With DFT-HSE06, we obtain for AlCuScZn (space group F-43m) a DOS within ~0.2 eV of EF of 0.239 states/eV per atom, an average band velocity magnitude at EF of 9.796 10⁵ m/s, an isotropic shear modulus μ (Hill approximation) of 52.21 GPa, an E_VRH of 132.9 GPa, a second-order elastic constant C11 of 138.7 GPa and a second-order elastic constant C12 of 77.25 GPa.
With DFT-r2SCAN, we obtain for CGeHf2 (space group R3m) a DOS within ~0.2 eV of EF of 0.394 states/eV per atom, an average band velocity magnitude at EF of 6.101 10⁵ m/s, a free-carrier plasma energy averaged over all directions of 5.437 eV, an ab-plane unscreened plasma frequency of 6.021 eV, an ωp ∥ c of 4.022 eV and a mean ρ0 × λ over crystal directions of 11.74 10⁻¹⁶ Ω m².
With DFT-PBEsol, we obtain for C2Ta3V (space group Pm) (at the lattice parameters of Ta3NbC2) a DOS within ~0.2 eV of EF of 0.346 states/eV per atom, a free-carrier plasma energy averaged over all directions of 2.871 eV and a mean ρ0 × λ over crystal directions of 24.23 10⁻¹⁶ Ω m².
Calculations on Rh2PtAl3 (space group P4/mmm) (on the lattice of Rh2CuAl3) with rMS-RPBEl yield a DOS within ~0.2 eV of EF of 0.446 states/eV per atom.
With DFT (LDA), we obtain for AlAu2InPd2Ti2 (space group P-4m2) a DOS within ~0.2 eV of EF of 0.584 states/eV per atom.
With DFT-PBEsol, we obtain for Cu3PTe4 (space group P-43m) a DOS within ~0.2 eV of EF of 0.392 states/eV per atom, an isotropic shear modulus μ (Hill approximation) of 18.22 GPa, an E_VRH of 49.84 GPa, a second-order elastic constant C11 of 79.54 GPa, a second-order elastic constant C12 of 54.30 GPa and a second-order elastic constant C44 of 23.31 GPa.
Calculations on CaHfPt2Al (space group I-4m2) with rev-vdW-DF2 yield a DOS within ~0.2 eV of EF of 0.661 states/eV per atom.
Calculations on AlPd2Ta (space group P4/mmm) (under biaxial strain of +1% in the (001) plane) with DFT-HSE06 yield a DOS within ~0.2 eV of EF of 0.487 states/eV per atom, an average band velocity magnitude at EF of 6.394 10⁵ m/s, a total energy per atom referenced to zero strain of 1.790 meV/atom and a mean biaxial stress (tension positive) of 2.070 GPa.
With DFT-HSE06, we obtain for RhPdZnAl (space group P4mm) a DOS within ~0.2 eV of EF of 0.210 states/eV per atom and an average band velocity magnitude at EF of 8.151 10⁵ m/s.
Calculations on AsCu2 (space group Fm-3m) with MS1 yield a DOS within ~0.2 eV of EF of 0.369 states/eV per atom and an average band velocity magnitude at EF of 8.440 10⁵ m/s.
Calculations on PdB3 (space group P-6m2) with DFT-r2SCAN yield a DOS within ~0.2 eV of EF of 0.300 states/eV per atom, an average band velocity magnitude at EF of 5.780 10⁵ m/s, a free-carrier plasma energy averaged over all directions of 6.213 eV, an ab-plane unscreened plasma frequency of 4.790 eV, an ωp ∥ c of 8.363 eV and a mean ρ0 × λ over crystal directions of 8.878 10⁻¹⁶ Ω m².
With DFT-PBEsol, we obtain for BCuRh2Sc (space group P4/mmm) a DOS within ~0.2 eV of EF of 0.334 states/eV per atom, an isotropic shear modulus μ (Hill approximation) of 44.64 GPa, an E_VRH of 124.3 GPa, a second-order elastic constant C11 of 386.0 GPa, a second-order elastic constant C12 of 134.5 GPa and a second-order elastic constant C13 of 88.69 GPa.